Calculated properties

Crystal & Case & Theory & Remark & Dipolar ¹⁰⁵Pd hyperfine coupling constant T (A∥ = A$_{iso}$ + 2T) [MHz] \\
\hline
β-Si$_3$N$_4$ & Pd at the Si position, charge +1, spin 1/2, about Cs symmetry, nucleus: Pd with 4 N at 1.83 to 1.98 Å, part of the defect and with the most spin & HSE06 & transition-metal guests' couplings missed their lab check; the orbital term is left out, and may be large & 18.8 \\
4H-SiC & Pd at the Si position, 4H polytype, charge +1, spin 1/2, on the hexagonal site of Si, about C3v symmetry, nucleus: Pd with 4 C at 2.02 to 2.09 Å, part of the defect, 2.09 Å from the atom with the most spin & PBEsol on HSE06 geometries & transition-metal guests' couplings missed their lab check; the orbital term is left out, and may be large & -28.9 \\